Simulation summary

Compound; Symmetry; System; Method; Theoretical electronic band gap [eV]; experiment
TaNb4; #87; -; vdW-DF-cx; 0.00; -
LuNiZn4; #187; -; DFT (LDA); 0.00; -
Co2FeSi; Fm-3m; +1.5% biaxial strain in the (001) plane; rSCAN; 0.00; -
calcia; #194; under biaxial strain of +0.75% in the (0001) plane; DFT-HSE06; 4.78; unstrained CaO (rock-salt, Fm-3m): band gap 7.09 eV
wurtzite zinc(II) sulfide; #186; -; DFT-r2SCAN; 2.78; band gap 3.89 eV (2H)
ZnCdSn2P2As2; C2; -; DFT-HSE06; 0.87; -
W3Mo; Ama2; -; HISS+SOC; 0.00; -
CuBiO2; #12; -; revPBE0; 3.05; -
LaAg2Al3; P6/mmm; on the lattice of LaPd2Al3; DFT-HSE06; 0.00; -
MgHgSn2As3P; #1; under biaxial strain of +2.25% in the (001) plane; DFT-HSE06; 0.48; -
HgZn5S4Se2; P3m1; -; DFT-r2SCAN; 1.32; -
NbVAu2; #123; under biaxial strain of +0.75% in the (110) plane; optPBE-vdW; 0.00; -